Calculated properties

[HSE12+SOC] CuHfIr (#63), (010) in-plane biaxial strain of -1.6%: atomic volume = 15.9 Å³/atom
[r2SCAN+D3(BJ)-ATM] GaPtRhZn (#47): atomic volume = 13.8 Å³/atom